Simulation summary

- B<sub>2</sub>Mn [Pmmn, orthorhombic]: r2SCAN C<sub>11</sub> 447 GPa, C<sub>12</sub> 162 GPa, C<sub>13</sub> 70.3 GPa, C<sub>22</sub> 438 GPa, C<sub>23</sub> 62.9 GPa, C<sub>33</sub> 790 GPa
- TaNb2Si6 [C222]: r2SCAN interband ε<sub>2</sub> averaged over 800–2500 nm 15
- Ba8HfTi7O24 [I4mm]: r2SCAN valence-band separation E<sub>v1</sub> − E<sub>v2</sub> 0.03 eV
- BaBr<sub>6</sub>K<sub>2</sub> [P-1, triclinic]: r2SCAN+rVV10 electron density-of-states effective mass 8.5 mₑ, 300 K effective density of conduction-band states N<sub>C</sub> 6.2e+20 per cm³, CB1–CB2 separation 2.22 eV, effective hole mass 4.2 mₑ, m*<sub>DOS</sub>,h 8.0 mₑ, effective density of states for holes at T = 300 K 5.7e+20 per cm³
- CdHg<sub>4</sub>Te<sub>5</sub> [P3m1, trigonal]: r2SCAN+rVV10 shear modulus of elasticity 12.7 GPa, Young's modulus (Y) 34.7 GPa, Poisson ratio (ν) 0.36, crystal density 7.42 g cm⁻³, incompressibility K 42.6 GPa, universal anisotropic index 0.39 [lab value: Hg0.8Cd0.2Te (alloy, F-43m): Young's modulus 48.1 GPa (single crystal, (111) face, Bridgman-grown)]
- Au<sub>4</sub>BiIn [Cmcm, orthorhombic]: r2SCAN average atomic basin volume of gold from Bader analysis 21.2 Å^3, average atomic basin volume of indium from Bader analysis 19.0 Å^3, average atomic basin volume of bismuth from Bader analysis 22.9 Å^3
- AuBr2 [P-1]: r2SCAN r2SCAN E<sub>g</sub> w/o SOC 0.73 eV
- AuMoV<sub>2</sub> [P4/nmm, tetragonal]: r2SCAN occupation n_3d per V atom 3.9, mean energy of the filled vanadium 3d states measured from the Fermi level -1.66 eV, occupation n_4d per Mo atom 5.4, mean energy of the filled molybdenum 4d states measured from the Fermi level -2.29 eV, occupation n_5d per Au atom 9.6, mean energy of the filled gold 5d states measured from the Fermi level -5.07 eV
- Ca2Ag2In [P4/mbm]: r2SCAN atomic volume 25.1 Å³/atom
- RuSc<sub>4</sub>Zn [P4/mmm, tetragonal]: r2SCAN atomic volume 20.3 Å³/atom
- PbBi2Nb2O9 [I4/mmm]: r2SCAN shortest Nb–O distance 1.87 angstrom, shortest Bi–O distance 2.31 angstrom, shortest Pb–O distance 2.77 angstrom
- CuScSn<sub>2</sub> [Cmcm, orthorhombic]: r2SCAN L* 81, CIELAB a* 1, CIELAB yellow-blue coordinate b* 1, CIELAB chroma 1
- Ca<sub>2</sub>Cl<sub>2</sub>O<sub>10</sub>PtTe<sub>4</sub> [P-1, triclinic]: r2SCAN occupation n_3p per Cl atom 5.6, DOS-weighted average of E − E<sub>VBM</sub> over occupied Cl 3p states -2.12 eV, occupation n_2p per O atom 5.0, DOS-weighted average of E − E<sub>VBM</sub> over occupied O 2p states -3.84 eV
- CsIO3 [Pmn21]: r2SCAN bulk elastic modulus 23 GPa
- CuS<sub>2</sub>Sb [Cc, monoclinic]: r2SCAN shortest Cu–S distance 2.20 angstrom, shortest Sb–S distance 2.46 angstrom
- CsCoNpS3 [Cmcm], 237Np Mössbauer spectrum: r2SCAN+rVV10 Np isomer shift relative to NpAl<sub>2</sub> 2 mm/s